r2SCAN run on amorphous oxide with a metal composition of In:Ga:Zn = 3:2:1, Ga atom (bonded to 4 O; 3.98 Å from the defect) at an O vacancy holding one H (charge +1; as H on metal; the missing O was bonded to 3 In; nearest metals In at 2.0 Å, In at 2.5 Å, In at 3.2 Å, In at 3.3 Å and Ga at 3.5 Å) (remark: not checked against measurements; a learned potential made the glass; without the cell's charged background, about 0.2 eV higher per unit of positive charge; with the core hole its sign may differ) finished: initial-state Ga 1s core-level binding energy shift relative to the Ga average in the defect-free film = 0.18 eV, initial-state Ga 1s core-level binding energy shift relative to the same atom in the defect-free structure = 0.00 eV
r2SCAN run on amorphous InGaZnO4, Ga atom (bonded to 4 O; 3.77 Å from the defect) at an O vacancy (charge +2; the missing O was bonded to 1 In, 1 Ga and 2 Zn; nearest metals Zn at 1.9 Å, Ga at 2.0 Å, Zn at 2.4 Å, In at 2.5 Å and Ga at 3.2 Å) (remark: not checked against measurements; a learned potential made the glass; without the cell's charged background, about 0.2 eV higher per unit of positive charge; with the core hole its sign may differ) finished: initial-state Ga 1s core-level binding energy shift relative to the Ga average in the defect-free film = -0.30 eV, initial-state Ga 1s core-level binding energy shift relative to the same atom in the defect-free structure = -0.01 eV